CeAm2O4 [Pbam, no. 55]
functional: r²SCAN+U
average Bader volume per Ce atom: 17.5 Å^3
average Bader volume per Am atom: 19.6 Å^3
average Bader volume per O atom: 13.9 Å^3